DFT results

Calculations on VNa3SSe3 [No. 160] with PBEsol yield a second-order elastic constant C33 of 11.31 GPa, a second-order elastic constant C44 of 6.05 GPa, a Voigt-Reuss-Hill Poisson ratio ν_VRH of 0.339, a longitudinal wave velocity of the polycrystalline aggregate of 2.549 km/s, a transverse acoustic velocity v_T in polycrystalline form of 1.258 km/s and a θ_D from elastic constants of 120.6 K.
Calculations on Co3Ag2Cu2 [Cm] with PBEsol yield an average DOS within approximately ±0.2 eV of the Fermi level of 0.949 states/eV per atom, a spin polarization ratio near the Fermi energy of -63.91 % and a highest spin moment of any atom of 1.620 μB.
With PET-OMat-S (machine-learned potential), we obtain for PdZrSi3 [No. 10] a heat of formation of -0.52 eV atom⁻¹.
Calculations on Er6CrCoGa [Immm] with PBE yield a cell volume per atom of 24.0 Å³ per atom.
With PBEsol, we obtain for BiLaSrBaO6 [No. 8] (on the lattice of BaSrLaTaO6) (remark: doubtful) a hole effective mass m_h* harmonically averaged over directions of 1.161 m₀.
With r²SCANh, we obtain for AuYOTe [No. 67] a theoretical direct gap E_g,dir of 1.254 eV.
With r2SCAN, we obtain for AlCu2Rh2Ti3 [No. 25] (+2.4% biaxial strain in the (001) plane, other dimensions held) an average distance from each atom to its closest neighbor of 2.524 Å, a distance from titanium to the closest atom in its first coordination shell of 2.487 Å and a d_max from Ti to its first coordination shell of 3.170 Å.
Calculations on GaAlPd2Mg6 [No. 25] (+1% uniaxial strain along [010]) with LAK yield a theoretical electronic band gap of 0.00 eV.